{"compound": "monoclinic lanthanum disilicate (La2Si2O7)", "space_group": "C2/m, no. 12", "system": "(110)-oriented surface, outermost layer 2 O, subsurface La", "method": "r²SCAN", "γ_surf [J/m2]": 0.94}
{"compound": "Sr3La2N4", "space_group": "C2/m", "system": "(001) surface, ending in La over N", "method": "r²SCAN", "γ_surf [J/m2]": 0.40}
{"compound": "(111)-oriented thortveitite-type magnesium pyroarsenate surface", "system": "outermost layer O, subsurface O and Mg", "method": "r²SCAN", "γ_surf [J/m2]": 0.86}
{"compound": "(001)-oriented triclinic Tl3SbS4 surface", "space_group": "P-1, no. 2", "system": "outermost layer Tl, subsurface S", "method": "r2SCAN+rVV10", "γ_surf [J/m2]": 0.31}
{"compound": "(0001)-oriented rhombohedral Rb5InPb8 surface", "space_group": "R-3m, no. 166", "system": "outermost layer a half-occupied layer of Rb, subsurface Pb", "method": "r²SCAN", "γ_surf [J/m2]": 0.15}
{"compound": "(101)-oriented orthorhombic Fe3Co surface", "space_group": "Immm, no. 71", "system": "outermost layer a half-occupied layer of Fe, subsurface Fe and Co", "method": "r²SCAN", "γ_surf [J/m2]": 2.95}
{"compound": "PuMoB4", "space_group": "Pbam", "system": "(100) surface, ending in B over PuMoB2", "method": "r²SCAN", "γ_surf [J/m2]": 2.98}
{"compound": "(10-10)-oriented hexagonal La3BeVS7 surface", "space_group": "P63, no. 173", "system": "outermost layer La, subsurface S, S and BeS", "method": "r²SCAN", "γ_surf [J/m2]": 0.88}